First-principles data

Ru2Si (space group Pnma), freestanding 0.7 nm thick membrane with (100) surface orientation, made, 16 atomic layers, Ru termination top and bottom, bulk-truncated d_12(Ru–Si) = 0.18 Å by PBEsol on rescaled r2SCAN geometries (remark: not checked against measurements) => excess energy over the bulk crystal (0 K, surplus atoms referred to diamond Si) 0.502 eV/atom, excess energy per nominal surface area (0 K, surplus atoms referred to diamond Si) 2.19 J/m²
TaN (tantalum(III) nitride) (space group Fm-3m), freestanding [100]-oriented nanowire, 0.74 nm in diameter,, Ta9N9 per period, 18 atoms in total by r²SCAN (remark: not checked against measurements) => excess energy over the bulk crystal (0 K) 0.579 eV/atom, excess energy per nominal surface area (0 K) 1.62 J/m²